Calculated properties

Compound, Symmetry, Case, Method, Migration energy Em for 3D diffusion of H_i [eV]
Sr2TiSiO6, Fm-3m, "ion: H, by: interstitial, directions: 3", "r²SCAN (on a learned potential's structures, which DFT didn't relax again where its forces were small, with any size correction from that potential's own relaxations)", 0.41
SrZn2Si2O7, Cmcm, "ion: H, by: interstitial, directions: 3", "r²SCAN (on a learned potential's structures, which DFT didn't relax again where its forces were small, with any size correction from that potential's own relaxations)", 1.05